Simulation summary

* orthorhombic Y2Ag2Zn (Immm, No. 71), no spin: DFT-r2SCAN volume per atom 22.5 Å^3/atom
* triclinic BiFe7(PO4)8 (P1, No. 1): r2SCANh E_g (r2SCANh) 3.45 eV, ΔE_g (smallest vertical gap minus band gap, r²SCANh) 0.02 eV
* trigonal Mg2ZnP2 (P3m1, No. 156): DFT-r2SCAN rigidity modulus 34 GPa, elastic modulus (E) 89 GPa
* SrGaGeH (P3m1): r2SCAN+rVV10 rigidity modulus 46 GPa, elastic modulus (E) 107 GPa
* orthorhombic MgNi6Ga6 (Immm, No. 71): DFT-r2SCAN density ρ 7.78 g/cc, energy relative to the most stable decomposition products 37 meV per atom, cohesive energy 3.95 eV atom⁻¹, electronic density of states at the Fermi level N(E_F) 0.47 per eV per atom
* rhombohedral Zr5Al2C3(0001) surface (R-3m, No. 166): RPBE (remark: on the Zr side of (0001), next to Zr) RPBE energy of H2 fragments coadsorbed on neighboring sites -2.10 eV
* monoclinic InAsTe3 (P21/m, No. 11), start: HSE06: GW (G₀W₀@HSE06) theoretical E_g 0.12 eV
* rutile GeO2 (P42/mnm, No. 136): DFT-r2SCAN density ρ 6.22 g/cc, energy relative to the most stable decomposition products -472 meV per atom, cohesive energy 5.00 eV atom⁻¹; vs observed: density 6.3 g/cm³ (tetragonal), cohesive energy 340.9 kcal/mol (rutile)
* orthorhombic Y2Cu2Zn (Immm, No. 71): DFT-PBEsol density ρ 6.49 g/cc, energy relative to the most stable decomposition products 18 meV per atom, electronic density of states at the Fermi level N(E_F) 0.96 per eV per atom
* cubic PtN2 (Pa-3, No. 205), substitutional Ir impurity at the Pt site (Ir_Pt): a hydrogen-like model (on r2SCAN's band mass) (remark: a hydrogen-like estimate) trap depth of the deepest defect level, relative to the nearest band edge 0.01 eV, energy of the defect's acceptor level (E_VBM = 0) 0.01 eV
* rhombohedral InCrO3 (R3c, No. 161): DFT-HSE06 theoretical direct gap E_g^dir 3.70 eV
* rutile NbO2, no spin: DFT-r2SCAN theoretical E_g 0.00 eV; vs observed: NbO2 (I41/a): band gap 0.88 eV
* Mn3Ir (P63/mmc): DFT-r2SCAN magnetization allowing for noncollinear spins 0.00 T, ΔE = E(FM) − E(lowest order, noncollinear included) 390 meV per magnetic atom
* monoclinic LiPrO2 (P21/c, No. 14): DFT-r2SCAN ΔH_f -2.99 eV atom⁻¹
* rhombohedral CdGaSbTe (R3m, No. 160): DFT-HSE06 theoretical direct gap E_g^dir 0.68 eV
* tetragonal MgCdZn2Te4 (I-4, No. 82): DFT-r2SCAN ε_∞ (r2SCAN) 6.92
* Ag2CdSnTeSe3 (Cm), temperature: 300, doping: 20: r2SCAN with spin-orbit coupling maximum n-type power factor at 300 K (τ = 10 fs) 0.7 μW/(cm K²), (S²σ)_max for electron doping along the highest-PF axis (CRTA, τ = 10 fs, T = 300 K) 0.7 μW/(cm K²), conductivity effective mass at a hole concentration of 10²⁰ cm⁻³ and 300 K 0.58 m_0, power factor S²σ at optimal hole doping at 300 K for a relaxation time of 10 fs 6.1 μW/(cm K²), best-axis power factor S²σ at optimal hole doping at 300 K for a relaxation time of 10 fs 12.6 μW/(cm K²)
* TiSn9O20 (C2/m): DFT-r2SCAN volume per atom 11.9 Å^3/atom
* tetragonal SrLaFeO4 (P4/nmm, No. 129): r2SCAN+U rigidity modulus 72 GPa, elastic modulus (E) 185 GPa
* tetragonal Cs2MnF4 (I4/mmm, No. 139): r2SCAN+U elongation ratio of the Wulff shape 1, equilibrium crystal shape (ECS) flatness 2.62, percentage area of the main crystallographic form in the equilibrium habit 59 %, surface energy weighted by Wulff facet area fractions 0.22 J/m², nanoparticle formation energy (size 5 nm) -2.962 eV atom⁻¹, Wadell sphericity of the Wulff polyhedron 0.75
* hexagonal Hf3N2 (P63mc, No. 186): DFT-r2SCAN bulk modulus K 218 GPa
* orthorhombic Na2CuSb (Cmcm, No. 63): r2SCAN+rVV10 theoretical E_g 0.64 eV
* trigonal Sc2Hf3N4 (P-3m1, No. 164): DFT-r2SCAN rigidity modulus 145 GPa, elastic modulus (E) 355 GPa
* orthorhombic Pb3ZrTi2O9 (Pmm2, No. 25): DFT-r2SCAN theoretical dE_g/d ln V 1.21 eV, dE_g/dP -17.1 meV per GPa, theoretical derivative of the smallest direct bandgap with respect to ln V 0.78 eV